First-principles data

At the r²SCAN level, a SnSiSeTe monolayer of the SnS structure type whose top side carries Si and Se and whose bottom side carries Sn and Te (uniform polarization reversal at fixed lattice) (remark: not checked against measurements; the gap closes away from the polar form, so it's sensitive to the k-mesh) shows a switching barrier of 819.70 meV per 4-atom cell.